{"compound": "CdBeSeTe", "space_group": "P3m1, No. 156", "method": "PET-OMat-S (machine-learned potential)", "lowest Γ-point phonon frequency excluding acoustic modes (imaginary reported as negative) [cm-1]": 23.62}
{"compound": "SrMgO2", "space_group": "P3121, No. 152", "method": "MACE-MPA-0 (machine-learned potential)", "E_f [eV atom⁻¹]": -2.74}
{"compound": "chalcopyrite MgSiAs2", "system": "+1.5% biaxial strain in the (001) plane", "method": "PBEsol", "remark": "without LO-TO splitting", "ω_max(Γ) [cm-1]": 388}
{"compound": "Al2Se5", "space_group": "I4/m, No. 87", "system": "+1% uniaxial strain along [100]", "method": "PBEsol", "energy difference ΔE with respect to the unstrained lattice [meV/atom]": 0.400, "axial stress under uniaxial loading (tensile positive) [GPa]": 0.533}
{"compound": "GeSi7", "space_group": "P-4m2", "system": "-4.5% uniaxial strain along [001]", "method": "PET-OMAD-S (machine-learned potential)", "energy difference ΔE with respect to the unstrained lattice [meV/atom]": 11.00, "axial stress under uniaxial loading (tensile positive) [GPa]": -3.583}
{"compound": "HfTiCN", "space_group": "R3m, No. 160", "method": "HSE06", "calculated E_g [eV]": 0.00}
{"compound": "SrAl2S2Se2", "space_group": "Cccm, No. 66", "method": "PBEsol", "static ε_r": 9.2}
{"compound": "InAlS2", "space_group": "C2/m", "method": "PBEsol", "incompressibility [GPa]": 28}